Simulation summary

OFR2 predicts that CrNNb (P4/nmm) has an average DOS within approximately ±0.4 eV of the Fermi level of 0.386 states/eV per atom.